Q: What does r2SCAN give for L12 FeNi3 [Pm-3m] (remark: doubtful: it includes the strain energy of another functional's geometry)?
A: The formation energy is -0.1 eV/atom.

Q: What does WC give for Ni$_4$Pt$_2$Si$_3$ [No. 38] (remark: doubtful: it includes the strain energy of another functional's geometry)?
A: The formation energy is -0.6 eV/atom.